First-principles data

## AlP(110) (F$\bar{4}$3m) covered by CaS(100) (Fm$\bar{3}$m)
r2SCAN+rVV10 with HSE06 band edges results
valence-band edge of the film above that of the substrate: -0.414 eV
conduction-band edge of the film above that of the substrate: 0.716 eV

## Rb$_{2}$TeCl$_{6}$(111) (Fm$\bar{3}$m) covered by InSe(0001) (R3m)
r2SCAN+rVV10 with HSE06 band edges results
valence-band edge of the film above that of the substrate: 1.00 eV
conduction-band edge of the film above that of the substrate: -0.948 eV

## CuPN$_{2}$(110) (I$\bar{4}$2d) covered by Pt(111) (Fm$\bar{3}$m)
r2SCAN+rVV10 with HSE06 band edges results
remark: this method failed a lab check: a barrier's change between two metals on one substrate
electron barrier height: 2.08 eV
hole barrier height: 1.21 eV

## HfO$_{2}$(111) (Fm$\bar{3}$m) covered by LaMg(111) (Pm$\bar{3}$m)
r2SCAN+rVV10 with HSE06 band edges results
remark: this method failed a lab check: a barrier's change between two metals on one substrate
electron barrier height: 1.08 eV
hole barrier height: 4.35 eV

## HfO$_{2}$(11$\bar{1}$) (P2$_{1}$/c)/GdTaO$_{4}$(11$\bar{1}$) (P2/c) stack
r2SCAN+rVV10 results
work of separation: 2.40 J m-2
shortest interfacial contact distance: 1.90 Å
interface dipole potential: 0.278 eV

## P-3m1 Ag2F(10-10) on I4/mmm Tb2O2Te(103)
r2SCAN+rVV10 results
shortest interfacial contact distance: 2.21 Å
interface dipole potential: 0.580 eV

## Pd$_{4}$S(001) (P$\bar{4}$2$_{1}$c)/Dy$_{2}$O$_{3}$(110) (Ia$\bar{3}$) stack
r2SCAN+rVV10 results
shortest interfacial contact distance: 2.06 Å
interface dipole potential: 1.88 eV

## Im-3m Nb(110) on P63mc CdSe(10-10)
r2SCAN+rVV10 results
remark: this method failed a lab check: work of separation
work of separation: 1.93 J m-2

## LaCd(111) (Pm$\bar{3}$m)/FePt(101) (P4/mmm) stack
r2SCAN+rVV10 results
work of separation: 2.88 J m-2
shortest interfacial contact distance: 2.76 Å
ΔΦ (film relative to the substrate): -1.08 eV

## SrTiO$_{3}$(110) (Pm$\bar{3}$m) covered by SrMg$_{2}$Bi$_{2}$(10$\bar{1}$1) (P$\bar{3}$m1)
r2SCAN+rVV10 with HSE06 band edges results
valence-band edge of the film above that of the substrate: 3.66 eV
conduction-band edge of the film above that of the substrate: 0.886 eV

## ZrO$_{2}$/Tl$_{3}$Hf interface
r2SCAN with HSE06 band edges results
remark: a learned potential made the glass; doubtful
hole barrier height: 4.25 eV

## W(100) (Pm$\bar{3}$n)/HfZrO$_{4}$(001) (P$\bar{1}$) [baddeleyite (001)] stack
r2SCAN+rVV10 results
shortest interfacial contact distance: 2.00 Å
interface dipole potential: 0.555 eV

## RuB$_{2}$(100) (Pmmn)/Tb(0001) (P6$_{3}$/mmc) stack
r2SCAN+rVV10 results
work of separation: 4.02 J m-2
shortest interfacial contact distance: 2.56 Å
ΔΦ (film relative to the substrate): 1.77 eV

## PtP$_{2}$(110) (Pa$\bar{3}$)/SrTiO$_{3}$(110) (Pm$\bar{3}$m) stack, coincidence cell 2
r2SCAN+rVV10 results
work of separation: 1.30 J m-2
shortest interfacial contact distance: 2.14 Å
interface dipole potential: 0.985 eV

## Al0.6875Ga0.3125As0.0625P0.8125Sb0.125/In0.0625Al0.4375Ga0.5P on GaAs(001)
HSE06 with spin–orbit coupling results
conduction-band edge of the second layer above that of the first layer: 0.0458 eV
valence-band edge of the first layer above that of the second layer: 0.158 eV
computed band gap E$_{g}$ of the first layer: 1.64 eV
computed band gap E$_{g}$ of the second layer: 1.85 eV

## Cu(111) (Fm$\bar{3}$m)/TlAgTe(001) (Pnma) stack
r2SCAN+rVV10 results
shortest interfacial contact distance: 2.53 Å
interface dipole potential: 0.373 eV

## monolayer antimonene supported on RuAl(110)
r2SCAN+rVV10 with HSE06 band edges results
remark: the sheet didn't stay whole; this method failed a lab check: a barrier's change between two contacts, against spectra
electron barrier height: 0.870 eV
hole barrier height: 0.599 eV

## TaC(100) (Fm$\bar{3}$m)/Sb$_{2}$S$_{3}$(100) (Pnma) stack
r2SCAN+rVV10 results
remark: this method failed a lab check: work of separation
work of separation: 0.832 J m-2

## R-3c Ga2O3(0001) on P-3m1 HfSe2(0001)
r2SCAN+rVV10 results
work of separation: 0.404 J m-2
shortest interfacial contact distance: 2.87 Å
interface dipole potential: 0.657 eV

## LaCuOS(102) (P4/nmm)/AlGaAs$_{2}$(100) (P$\bar{4}$m2) [zincblende (110)] stack
r2SCAN+rVV10 results
work of separation: 1.19 J m-2
shortest interfacial contact distance: 1.80 Å
interface dipole potential: -1.30 eV

## Fm-3m Pt(111) on Fm-3m PbTe(100)
r2SCAN+rVV10 results
shortest interfacial contact distance: 2.64 Å
interface dipole potential: 1.81 eV

## CdSiAs$_{2}$(110) (I$\bar{4}$2d)/SrZnO$_{2}$(101) (Pnma) stack
r2SCAN+rVV10 results
work of separation: 0.606 J m-2
shortest interfacial contact distance: 2.24 Å
interface dipole potential: 1.18 eV

## bilayer SiAs
r2SCAN+rVV10 results
remark: this method failed a lab check: normal stiffness
interfacial normal stiffness: 32.8 GPa/nm

## LaPt$_{2}$(100) (Fd$\bar{3}$m)/Cu(100) (Fm$\bar{3}$m) stack, coincidence cell 2
r2SCAN+rVV10 results
work of separation: 2.73 J m-2
shortest interfacial contact distance: 2.48 Å
ΔΦ (film relative to the substrate): -0.639 eV